Computed values

Si$_{0.5}$Ge$_{0.5}$(100) with Si-OH and Ge-H on every dimer, zigzagging between the two sides of the row, MoO2Cl2 adsorbed on a full inhibitor layer of (dimethylamino)trimethylsilane (bound by SiMe3(NMe2) + H* → SiC3H9* + C2H7N; 3.3 per nm²), less one molecule per cell,, 1.22 nm² surface unit cell by optB88-vdW//r2SCAN+rVV10 (remark: not checked against measurements; one random arrangement of the alloy) -> adsorption energy for molecular (undissociated) adsorption, negative if favourable -0.88 eV
2×1-reconstructed Si(100) with both atoms of each dimer terminated by one Cl apiece, reaction Cl* + HfCp(NMe2)3 → NMe2* + Hf(C5H5)Cl(NMe2)2 (HfCp(NMe2)3 = (cyclopentadienyl)tris(dimethylamido)hafnium), 1.18 nm² slab cell, gas phase at 10 Pa by transition-state theory on optB88-vdW//r2SCAN+rVV10 (remark: r2SCAN+rVV10 missed its lab check on sticking probabilities; a lower path may exist; an electron probably moves on adsorption) -> Arrhenius activation energy of the surface reaction starting from the adsorbed state at 250 °C 1.23 eV, log10 of the forward rate constant from the adsorbed state (s⁻¹) at 250 °C -1.0
amorphous MoO$_{3}$ slab with a surface OH density of 4.1 per nm², modeling the native oxide on molybdenum, reaction [C4H10O3P]* + Ru(tmm)(CO)3 → [C4H10O3P]Ru(tmm)(CO)2* + CO (Ru(tmm)(CO)3 = tricarbonyl(trimethylenemethane)ruthenium) at a full inhibitor layer of butylphosphonic acid (bound by BuPO3H2 + OH* → PC4H10O3* + H2O; 3.4 per nm²), 1.46 nm² surface unit cell by rev-vdW-DF2//r2SCAN+rVV10 (remark: not checked against measurements; one patch of a glass that a learned potential made) -> reaction energy with the products still adsorbed, referenced to the separated reactants 1.10 eV, ΔE$_{rxn}$ (separated reactants → separated products) 1.20 eV
amorphous Si$_{3}$N$_{4}$ surface with 4.3 NH$_{2}$ nm⁻² and 4.3 NH nm⁻², bis(N,N'-diisopropylacetamidinato)cobalt adsorbed, 2.33 nm² slab cell, gas phase at 10 Pa by transition-state theory on ωB97M-V//r2SCAN+rVV10 (remark: not checked against measurements; one patch of a glass that a learned potential made; the slab has a lower form) -> log10 θ$_{mol}$,eq (fractional, non-reactive) at 250 °C -2.8
clean TiN (100) facet, MoCl5 adsorbed on a full inhibitor layer of 2,2,6,6-tetramethyl-3,5-heptanedione (enol) (bound by Hthd → C11H19O2* + ½ H2; 1.7 per nm²), less one molecule per cell,, 1.78 nm² surface unit cell by transition-state theory on optB88-vdW//r2SCAN+rVV10 (remark: not checked against measurements; its electronic state is in doubt; with estimated vibrations) -> Arrhenius parameter E$_{a}$ of molecular desorption at 400 °C 6.03 eV, log10 of the molecular desorption rate constant in s⁻¹ at 250 °C -38.8, log10 of the molecular desorption rate constant in s⁻¹ at 400 °C -25.9, log10 of the molecular desorption rate constant in s⁻¹ at 550 °C -17.7
clean W(110), reaction C3H7O* → C3H6 + OH* at a full inhibitor layer of isopropanol (bound by iPrOH → C3H7O* + ½ H2; 4.0 per nm²), 1.48 nm² surface unit cell by transition-state theory on rev-vdW-DF2//r2SCAN+rVV10 (remark: r2SCAN+rVV10 missed its lab check on layers' densities and losses; the loss may only thin the layer; with estimated vibrations) -> log10 of net reaction events per site per second at 150 °C, disregarding competing reactions 2.2, log10 of net reaction events per site per second at 250 °C, disregarding competing reactions 4.4, log10 of net reaction events per site per second at 350 °C, disregarding competing reactions 5.8, log10 of net reaction events per site per second at 450 °C, disregarding competing reactions 6.9
clean Cu(111), reaction [C4H9S]* + Ru(EtCp)(NC4H4) → EtCp* + [C4H9S]Ru(NC4H4) (Ru(EtCp)(NC4H4) = (ethylcyclopentadienyl)(pyrrolyl)ruthenium) at a full inhibitor layer of butanethiol (bound by BuSH → C4H9S* + ½ H2; 6.1 per nm²), 1.48 nm² slab cell, gas phase at 10 Pa by transition-state theory on optB88-vdW//r2SCAN+rVV10 (remark: not checked against measurements; a structure isn't fully relaxed; a surface atom is drawn up, over an unknown barrier; an inhibitor lifts off the surface, over an unknown barrier; from a constrained structure, not a true saddle; with estimated vibrations) -> log10 of the forward rate constant from the adsorbed state (s⁻¹) at 250 °C -24.8
clean NiAl (110) facet, reaction MoCl5 → MoCl4* + Cl* at a full inhibitor layer of butanethiol (bound by BuSH → C4H9S* + ½ H2; 6.5 per nm²), less one molecule per cell,, 0.92 nm² slab cell, gas phase at 10 Pa by transition-state theory on optB88-vdW//r2SCAN+rVV10 (remark: not checked against measurements; each molecule is taken to wait as the bound ion; from a constrained structure, not a true saddle; the adsorbed precursor is ionized, so this holds only at about one per cell; the inhibitors move aside, over an unknown barrier; the product can fall back, so it assumes a further step that takes 1 s; the reference layer relaxed to a lower form; the top may be a constrained point on the way into the layer; with estimated vibrations) -> log10 of net reaction events per site per second at 250 °C, disregarding competing reactions -10.2, log10 of net reaction events per site per second at 400 °C, disregarding competing reactions -9.3, log10 of net reaction events per site per second at 550 °C, disregarding competing reactions -10.2
clean Mo(110), reaction [C4H9S]* + Si(NCO)4 → NCO* + [C4H9S]Si(NCO)3 at a full inhibitor layer of butanethiol (bound by BuSH → C4H9S* + ½ H2; 5.9 per nm²), 1.54 nm² slab cell, gas phase at 10 Pa by transition-state theory on r2SCAN+rVV10 (remark: not checked against measurements; with estimated vibrations) -> Arrhenius-form activation energy for release of the gaseous product from the surface at 250 °C 1.58 eV, log10(A$_{des}$ / s⁻¹) for the gaseous product at 250 °C 24.7, log10(k$_{des}$/s⁻¹) of the gaseous product at 250 °C 9.4
amorphous WO3 with 4.1 OH per nm² (a model of tungsten's native oxide), carrying the product of O-H* + RuCpEt(CO)2 → O-Ru(C5H5)(CO)2* + C2H6, reaction Ru(C5H5)(CO)2* + H2 → RuH(CO)2* + CpH, 1.46 nm² slab cell, gas phase at 10 Pa by transition-state theory on r2SCAN+rVV10 (remark: not checked against measurements; a lower path may exist; one patch of a glass that a learned potential made; the precursor's own reaction is doubtful) -> log10 of the pre-exponential factor for the reaction from the adsorbed state in s⁻¹ at 250 °C 13.5, log10 of the forward rate constant from the adsorbed state (s⁻¹) at 250 °C -4.9
amorphous SiO$_{2}$ surface bearing 4.1 OH groups per nm², MoO2Cl2 adsorbed on a full inhibitor layer of (dimethylamino)dimethyl(3,3,3-trifluoropropyl)silane (bound by SiMe2(C2H4CF3)(NMe2) + H* → SiC5H10F3* + C2H7N; 2.1 per nm²), less one molecule per cell,, 1.45 nm² slab cell, gas phase at 10 Pa by transition-state theory on rev-vdW-DF2//r2SCAN+rVV10 (remark: not checked against measurements; one patch of a glass that a learned potential made; the slab has a lower form; with estimated vibrations) -> log10 θ$_{mol}$,eq (fractional, non-reactive) at 400 °C -10.0
a-Al$_{2}$O$_{3}$ (7.2 OH/nm²) bearing O-Mo(PhEt)(PhEt·H)* formed by O-H* + Mo(PhEt)2 → O-Mo(PhEt)(PhEt·H)*, reaction Mo(PhEt)(PhEt·H)* + H2 → MoH(PhEt)* + PhEt·H2, 2.22 nm² slab cell, gas phase at 10 Pa by transition-state theory on r2SCAN+rVV10 (remark: not checked against measurements; one patch of a glass that a learned potential made; the slab has a lower form; with estimated vibrations) -> Arrhenius-form activation energy for release of the gaseous product from the surface at 250 °C 1.15 eV, log10(A$_{des}$ / s⁻¹) for the gaseous product at 250 °C 19.5, log10(k$_{des}$/s⁻¹) of the gaseous product at 250 °C 8.4